First-principles data

| compound | space group | functional | remark | result |
|---|---|---|---|---|
| tetragonal LaAu4Ge2 (lanthanum gold germanide) | P42/mnm | r2SCAN | - | ε_2^inter(0.5 eV) 63; ε_2^inter(0.75 eV) 41; ε_2^inter(1 eV) 31; ε_2^inter(1.25 eV) 30; ε_2^inter(1.5 eV) 27; ε_2^inter(2 eV) 24 |
| trigonal Al2Ti4CN | P-3m1 | r2SCAN | - | zz component of the Al electric-field-gradient tensor in its principal axis system -4.31 ×10²¹ V/m²; η_Q(Al) 0.00; modulus of the aluminum nuclear quadrupole coupling e²Qq/h 15.3 MHz; highest ν_NQR(Al) 4.58 MHz; zz component of the C electric-field-gradient tensor in its principal axis system 0.35 ×10²¹ V/m²; η_Q(C) 0.00 |
| monoclinic Ni-Cu-Al compound NiCu4Al5 | C2/m | r2SCAN | - | plasma frequency ω_p 6.55 eV; rms band velocity at the Fermi level 9.73 ×10⁵ m/s; ρ_0 × λ 11.5 ×10⁻¹⁶ Ω m²; plasma frequency along the direction where it is lowest 5.58 eV; maximum plasma energy ħω_p 7.42 eV; figure of merit ρλ along the optimal transport axis 9.41 ×10⁻¹⁶ Ω m² |
| tetragonal Ca-Mg-Ag compound CaMgAg2 | P4/mmm | r2SCAN | - | mean ε2 over 800–2500 nm (interband only, no Drude term) 20 |
| monoclinic CsK2CeBr8 (cesium potassium cerium bromide) | P2/m | r2SCAN+rVV10 | - | luminous transmittance T_lum for a 10 nm thin film 85 %; width of the hyperbolic frequency range 1.28 eV; mean ε2 over 800–2500 nm (interband only, no Drude term) 0.04 |
| Fe4RhPd4 | I4/mmm | r2SCAN | - | bare intraband plasma frequency ħω_p 5.55 eV; smallest principal value of unscreened ħω_p 5.39 eV; negative of the ratio of the real to the imaginary part of the permittivity at 633 nm 0.17; solar absorptance of an opaque sample 34 %; luminous transmittance T_lum for a 10 nm thin film 15 %; width of the hyperbolic frequency range 0.00 eV |
| tetragonal Y-Ni-Al compound YNi2Al2 | P4/nmm | r2SCAN | - | reflectance at 450 nm 49 %; reflectance at 550 nm 58 %; reflectance at 633 nm 61 %; reflectance at 650 nm 61 % |
| monoclinic Hf2GaSi (hafnium gallium silicide) | P21/m | r2SCAN | - | zz component of the Ga electric-field-gradient tensor in its principal axis system -3.27 ×10²¹ V/m²; η_Q(Ga) 0.72; modulus of the gallium nuclear quadrupole coupling e²Qq/h 13.5 MHz; highest ν_NQR(Ga) 7.33 MHz; zz component of the Si electric-field-gradient tensor in its principal axis system -1.45 ×10²¹ V/m²; η_Q(Si) 0.38 |
| monoclinic In5Te6 (indium telluride) | C2/m | r2SCAN+rVV10 | - | ε_2^inter(0.5 eV) 30; ε_2^inter(0.75 eV) 15; ε_2^inter(1 eV) 10; ε_2^inter(1.25 eV) 6.9; ε_2^inter(1.5 eV) 7.0; ε_2^inter(2 eV) 8.8 |
| orthorhombic AuYBaTeSe2 | Cmcm | r2SCAN+rVV10 shifted to the HSE06 gap | - | index of refraction along a at a wavelength of 589 nm 3.19; n (E ∥ b, λ = 589 nm) 3.02; real part of the refractive index for E ∥ c at 589 nm 3.15 |
| rhombohedral Ba3LaIrO6 (barium lanthanum iridium oxide) | R-3c | r2SCAN | - | conduction-band effective mass parallel to the ab plane 3.5 m_e; m_e* along c 0.43 m_e |
| cubic Sc2Rh6P (scandium rhodium phosphide) | Fm-3m | r2SCAN | - | bulk modulus K 202 GPa |
| tetragonal Ru-Nb-In compound Ru2NbIn | P4/mmm | r2SCAN | - | mean atoms-in-molecules (AIM) charge on Ru -0.91 e; mean atoms-in-molecules (AIM) charge on Nb 1.35 e; mean atoms-in-molecules (AIM) charge on In 0.46 e |
| BaIr2Ge2 | Fddd | r2SCAN | - | average QTAIM atomic volume of Ba 25.5 Å³; average QTAIM atomic volume of Ir 23.7 Å³; average QTAIM atomic volume of Ge 17.8 Å³ |
| Fe2RuSi | P4mm | r2SCAN | - | max. atomic-sphere spin moment m_s 3.04 Bohr magnetons |
| cubic Ca-Hg-Pb compound Ca2HgPb | Fm-3m | r2SCAN | - | effective mass of electrons 0.20 m_e |
| monoclinic CoPtS4 (cobalt platinum sulfide) | C2/m | r2SCAN+rVV10 | - | mean atoms-in-molecules (AIM) charge on Co 0.78 e; mean atoms-in-molecules (AIM) charge on Pt 0.50 e; mean atoms-in-molecules (AIM) charge on S -0.32 e |
| TaVRh2 | P4/mmm | r2SCAN | - | mean atoms-in-molecules (AIM) charge on Ta 1.04 e; mean atoms-in-molecules (AIM) charge on V 1.12 e; mean atoms-in-molecules (AIM) charge on Rh -1.08 e |
| Sr2TmReO6 | Fm-3m | HSE06 | 4f levels left out | calculated minimum direct band gap 1.31 eV |
| tetragonal Hf-Ni-Zn compound HfNiZn5 | P4/mmm | r2SCAN | - | 5d orbital population per Hf atom (occupied states) 4.1; occupied Hf 5d band center relative to the Fermi level -2.03 eV; 3d orbital population per Ni atom (occupied states) 9.1; occupied Ni 3d band center relative to the Fermi level -1.83 eV; 3d orbital population per Zn atom (occupied states) 10; occupied Zn 3d band center relative to the Fermi level -7.21 eV |
| C18H18N4O4 | P-1 | r2SCAN+rVV10 | - | ΔE(VB1–VB2) 0.14 eV |
| BiCrO4 | Cmcm | r2SCAN+U | - | energy separation to the next valence band of the same spin 0.03 eV |
| monoclinic Ba2SnP2 (barium tin phosphide) | P21/c | r2SCAN with spin–orbit coupling | - | spin splitting of the valence band 0.00 meV; spin-splitting coefficient α_VB 0.00 eV Å; SOC-induced conduction-band spin splitting 0.00 meV; conduction band spin splitting parameter α_c 0.00 eV Å |
| orthorhombic Y4Pt3Si (yttrium platinum silicide) | Pmm2 | r2SCAN | - | zz component of the Si electric-field-gradient tensor in its principal axis system -1.49 ×10²¹ V/m²; η_Q(Si) 0.54 |
| Ni5Cu2Al | I4/mmm | r2SCAN | - | lightness (L*) 85; color coordinate a* -1; b* value 4; chroma in the CIE L*a*b* colour space 4 |
| rhombohedral Ba-Sr-Au compound BaSr2Au | R3m | r2SCAN | - | 5p orbital population per Ba atom (occupied states) 6.0; occupied Ba 5p band center relative to the Fermi level -14.80 eV; 5d orbital population per Au atom (occupied states) 9.9; occupied Au 5d band center relative to the Fermi level -4.80 eV |
| tetragonal Mg2K3Cl6F | I4/mmm | r2SCAN with spin–orbit coupling | - | spin splitting of the valence band 0.00 meV; spin-splitting coefficient α_VB 0.00 eV Å; SOC-induced conduction-band spin splitting 0.00 meV; conduction band spin splitting parameter α_c 0.00 eV Å |
| trigonal RbCs2As2Cl9 | P-3m1 | r2SCAN+rVV10 shifted to the HSE06 gap | - | refractive index extrapolated to infinite wavelength 2.04; ion-clamped dielectric constant 4.15; real refractive index (589 nm) 2.16; long-wavelength Δn 0.003; optical birefringence at 589 nm 0.004; V_d 10 |
| Y2CuAu | P21/m | r2SCAN | - | plasma frequency ω_p 3.37 eV; rms band velocity at the Fermi level 3.61 ×10⁵ m/s; ρ_0 × λ 16.9 ×10⁻¹⁶ Ω m²; plasma frequency along the direction where it is lowest 3.00 eV; maximum plasma energy ħω_p 3.54 eV; figure of merit ρλ along the optimal transport axis 15.4 ×10⁻¹⁶ Ω m² |
| orthorhombic Mg5Pd6As (magnesium palladium arsenide) | Cmmm | r2SCAN | - | modulus of rigidity (G) 22.6 GPa; elastic modulus (E) 63.4 GPa; negative ratio of transverse to axial strain 0.40; density 7.39 g cm⁻³; bulk modulus B 110 GPa; universal anisotropy index A^U 20 |
| monoclinic PrNaGeS4 | P21/m | r2SCAN | - | shortest Ge–S bond length 2.17 Å; shortest Pr–S bond length 2.85 Å; shortest Na–S bond length 2.91 Å |
| Rb4U3PuS12 | Im-3m | r2SCAN+rVV10 | - | average volume per atom 27.9 Å³/atom |